According to HSE, Ca2AlNbO6 (Fm-3m) has a Poisson's ratio from the Hill-averaged bulk and shear moduli of 0.252, a polycrystalline longitudinal elastic wave velocity v_l of 8.875 km s⁻¹, a v_t (polycrystal) of 5.108 km s⁻¹ and a Debye temperature Θ_D from the average sound velocity of 754.4 K.

At the r²SCAN level, BaSrHgSn (No. 216) shows a Poisson's ratio from the Hill-averaged bulk and shear moduli of 0.221, a polycrystalline longitudinal elastic wave velocity v_l of 3.028 km s⁻¹, a v_t (polycrystal) of 1.812 km s⁻¹ and a Debye temperature Θ_D from the average sound velocity of 182.2 K.